First-principles data

r²SCAN+rVV10 gives AlY3C3 (Pmma) an incompressibility of 89 GPa. r²SCAN predicts that AuAgP3 (C2/m) has a B/G of 3.16, a P-wave velocity V_P of 4.12 km s⁻¹, a transverse speed of sound of 1.94 km s⁻¹, a Debye sound velocity v_D of 2.19 km s⁻¹, a Debye temperature θ_D of 242 K and a theoretical minimum κ_L of 0.61 W/(m·K). r²SCAN predicts that GaZnIrSr (R3m) has an absorptive part of the interband relative permittivity at 0.5 eV of 63, an absorptive part of the interband relative permittivity at 0.75 eV of 17, an absorptive part of the interband relative permittivity at 1 eV of 20, an absorptive part of the interband relative permittivity at 1.25 eV of 20, an absorptive part of the interband relative permittivity at 1.5 eV of 19 and an absorptive part of the interband relative permittivity at 2 eV of 9.9. r²SCAN predicts that AlNiHfLi (F-43m) has an energy above the ground-state hull of 6 meV per atom, a cohesive energy E_c of 4.55 eV per atom, a mass density of 8.01 g cm⁻³ and a formation energy per atom including spin-orbit coupling of -0.500 eV per atom.